First-principles data

compound  symmetry  method  mean Bader atomic volume of hafnium [Å3]  mean Bader atomic volume of cobalt [Å3]  mean Bader atomic volume of tellurium [Å3]
CoHf3Te  P2_1/m, #11  r²SCAN  17.2  17.9  31.3